Calculations on a 4-atom Cu cluster on Si(111), with one H on each top Si atom (lowest form found, unreacted with the surface) with HSE06+D3(BJ)//r2SCAN+rVV10 (remark: the same calculation in r2SCAN+rVV10 missed its lab check; rests on an intact structure that is metastable against reacting with the surface) yield an E_bind per atom, free-atom reference (positive = stable) of 2.09 eV and a fragmentation energy into adsorbed clusters of 2 and 2 atoms of 1.71 eV.

With transition-state theory on rev-vdW-DF2//r2SCAN+rVV10, we obtain for the reaction O-H* + Ru(EtCp)2 → O-Ru(EtCp)* + EtCpH (Ru(EtCp)2 = bis(ethylcyclopentadienyl)ruthenium) at a full inhibitor layer of methanesulfonic acid (bound by MeSO3H + OH* → CH3SO3* + H2O; 3.4 per nm²), less one molecule per cell, on amorphous SiO2 with 4.1 OH per nm² (1.45 nm² cell, gas at 10 Pa) (remark: not checked against measurements; from a constrained structure, not a true saddle; one patch of a glass that a learned potential made; the slab has a lower form; with estimated vibrations) an Arrhenius parameter E_a for the rate constant from the adsorbed state at 250 °C of 2.88 eV, a log10 of the first-order rate constant for reaction of the adsorbed species, in s⁻¹, at 250 °C of -16.7, a common logarithm of the rate coefficient for the reverse process (per second) at 250 °C of 4.2 and a base-10 logarithm of the reactive sticking coefficient, 250 °C of -28.4.

Calculations on a parallel-plate capacitor of wurtzite-type GaN(0001) with both W(110) plates grounded (8 cation planes thick, bcc W strained to fit the film, single domain) with r2SCAN+rVV10 (remark: not checked against measurements; an interface reacted; a band edge is near the Fermi level in r2SCAN+rVV10, so carriers may spill into the film) yield a polarization along the film normal for the mid-film geometry at zero electric field, with respect to the layered hexagonal structure of 136.3 μC/cm2 and a D (mid-film) of 139.4 μC/cm2.

With ωB97X-D3(BJ), we obtain for gaseous ZnCl2(SMe2) (name: dichloro(dimethyl sulfide)zinc) a zero-point vibrational energy (ZPVE) of 2.191 eV.

Calculations on randomly distributed V vacancies in tetragonal Al3V (I4/mmm) (D0_22 phase, defects on 25% of V sites, or 6.2 per 100 total sites) with PBEsol yield a density of 3.42 g cm⁻³ and a volumetric strain with respect to the ideal crystal with an equal number of sites (error bar of at least 0.5 percentage points) of 0.2 %.

Calculations on gaseous SiMe3(OCH2CF3) (name: trimethyl(2,2,2-trifluoroethoxy)silane) with B2GP-PLYP-D3(BJ)//ωB97X-D3(BJ) (remark: not checked against measurements) yield a vertical ionisation energy (VIE) of 10.16 eV and an IE_ad of 9.37 eV.

Calculations on Fe/1T-PtSe2 monolayer with one upper-face Se monovacancy (one Fe atom, no substrate) with HSE06+rVV10 on r2SCAN+rVV10 geometries (remark: the same calculation in r2SCAN+rVV10 missed its lab check) yield an E_ads at the most favorable site, referenced to the isolated atom, positive for binding of 3.98 eV and an energy change from an adatom on the pristine sheet to the most stable site of -2.49 eV.

Calculations on a single gas-phase pair of neutral P and Mo atoms (head-on approach along the lowest potential curve found, at the stated c.m. energy) with scalar-relativistic MP2 (remark: not checked against measurements; less sure, as one determinant describes the pair poorly) yield a distance of closest approach r_0 at E = 100 eV of 1.017 Å.